Calculated properties

Within DD-PBE0 on HSE06 geometries, the Cd–Si complex (Cd_Ga–Si_Ga) in alpha-GaN (charge +1, spin 1/2, about C1 symmetry, nucleus: Ga with 4 N at 1.93 to 1.95 Å, 1.95 Å from the atom with the most spin, the lower in isotropic coupling's size of 2 such) (remark: the isotropic part lacks core polarization) is found to have a gallium-69 contact hyperfine constant of -78.2 MHz and a Ga-69 dipolar hyperfine constant A_dip (A∥ = A_iso + 2A_dip) of 1.55 MHz.